First-principles data

Compound  Symmetry  Theory  Mean distance from Se to its 6 nearest neighbours [Å]  Mean distance from Te to its 6 nearest neighbours [Å]
Tl2Bi2TeSe3  Cm  PBEsol  3.084  3.211